## (221) intermetallic Pt5ZnAl2 surface [Cmmm]
RPBE results
WF: 4.94 eV

## lanthanum platinum silicide (LaPtSi2) [Cmcm], (101) slab
r2SCAN results
WF: 3.94 eV

## Sm4Cu5P7 [I-42m], (101) surface
r2SCAN+rVV10 results
WF: 4.07 eV

## Y6InSi2 [Immm], (111) surface
r2SCAN results
WF: 3.45 eV

## yttrium platinum boride (YPt2B) [P6222], (11-22) slab
r2SCAN results
WF: 4.11 eV

## MoRuP [Pnma], (100) surface
r2SCAN results
WF: 4.83 eV

## (101) Sc3Se2S2 surface [C2/m]
PBEsol results
WF: 3.90 eV

## Fe4CoSiB2 [I4/mcm], (310) surface
r2SCAN results
WF: 4.61 eV

## FeIr3 [Pm-3m], (221) surface
r2SCAN results
WF: 4.99 eV

## (201) intermetallic LuPdGa surface [Pnma]
r2SCAN results
WF: 3.73 eV

## scandium carbide (Sc5C) [C2/m], (100) slab
r2SCAN results
WF: 3.31 eV

## scandium oxide (Sc5O6) [C2/m], (131) slab
r2SCAN+rVV10 results
WF: 2.51 eV